Computed values

Formula; Space group; System; Theory; Remark; Result
SrIr2GaSn; Cmme, no. 67; -; HSE06 hybrid DFT; -; DOS within ~0.4 eV of EF 0.334 states/eV per atom
PdNiIn2; Fm-3m, no. 225; -; DFT-LDA; -; DOS within ~0.4 eV of EF 0.451 states/eV per atom
Sr2Ir2GaSi; P4mm, no. 99; neutral interstitial Ar (Ar_i), 24-atom cell, from the pure elements; DFT (PBEsol); -; ΔEf 2.6 eV
Mo2VReS8; Cm, no. 8; S-site Sb (Sb_S) (site 6 of 8), 1 in 16; r2SCAN+D3(BJ); -; "lattice parameter along the a axis 24.90 Å; cell length b 3.165 Å; unit cell dimension c 5.495 Å; average bond length at the dopant site (3 nearest neighbors) 2.770 Å; ΔV_atom/V_atom 1.654 %"
M'-YTaO4; P2/c; Sc substituting for Ta, 1 in 4; vdW-DF; -; "M_tot per cell 2 μB; maximum atom-resolved spin moment 0.618 μB"
titanium monosilicide (TiSi); Cmmm, no. 65; (100) slab, 5.4 Å film; DFT (PBEsol); -; electron work function 4.0 eV
GaPbIO6; P312; (11-20) surface, 7.8 Å film; DFT (PBEsol); -; EA 5.5 eV
TaNbCrFe(110) slab; P4mm, no. 99; 4.3 Å film; DFT (PBEsol); -; net magnetic moment μ 0.4 Bohr magnetons per atom
In4BiSb3; I4mm, no. 107; -; DFT-LDA; doubtful: it includes the strain energy of another functional's geometry; E_mix (ref. InBi and InSb, both P4/nmm) 1.804 meV/atom
W3MoSe4Te4; P-6m2, no. 187; Mo-site Sb (Sb_Mo), 1 in 4; r2SCAN meta-GGA; doubtful; "M_tot per cell 0.129 μB; maximum atom-resolved spin moment 0.038 μB"
Ba2Ga3Si(11-20) slab; P-6m2, no. 187; 4.3 Å film; BLYP; -; DOS within ~0.2 eV of EF 0.786 states/eV per atom
Fe11Ge5; Pm-3m, no. 221; neutral vacant Fe site (Vac_Fe) (next to 8 Fe), 32-atom cell; PBEsol+DMFT; -; "maximum dynamically screened moment of a d shell in the paramagnetic state 2.478 μB; max. instantaneous d moment 2.699 μB"